Simulation summary

At the r2SCAN+rVV10 level, Li₃AlVS₄ in #11 shows a volume of 17 Å3/atom. According to r2SCAN, Cd₃W₄Se₈Cl₆ in #149 has a volume of 25 Å3/atom. At the r2SCAN level, IrSi₂ in #225 shows a volume of 15 Å3/atom. At the HSE06 level, KAs3O6 in I-4 shows a volume of 23 Å3/atom. At the HSE06 level, LiZn2InSe4 in Pmn21 shows a volume of 25 Å3/atom. At the r2SCAN level, La₂NF in #227 shows a volume of 18 Å3/atom. At the r2SCAN level, LaAuPb3 in I4mm shows a volume of 30 Å3/atom. At the r2SCAN+rVV10 level, Yb5Te4S in R-3m shows a volume of 28 Å3/atom.